DFT results

Compound; Case; Theory; Remark; ¹¹⁵In HFC tensor principal value closest to zero [MHz]; ¹¹⁵In A-tensor principal component (middle in magnitude) [MHz]; Largest-magnitude principal value of the ¹¹⁵In hyperfine tensor [MHz]
cubic indium oxide; F–Zn defect pair (F_O–Zn_In), charge +1, spin 1/2, on the In site with 6 O at a mean 2.19 Å, about C1 symmetry, nucleus: In with 6 O at 2.12 to 2.38 Å, 2.38 Å from the atom with the most spin; HSE06 hybrid DFT; the isotropic part lacks core polarization; -158; -164; -164